Simulation summary

At the r2SCAN, with a whole hole level, S (P3_221, #154) shows a σ_abs at the first S K-edge XAS peak (FCH) of 0.434 Mb, a full-core-hole first-peak position in S 1s XAS of 2472.0 eV, an energy of the first inflection in the sulfur K-edge XANES in the full core-hole (FCH) approximation of 2471.5 eV and a photon energy of the most intense S 1s NEXAFS resonance with a full core hole of 2472.0 eV.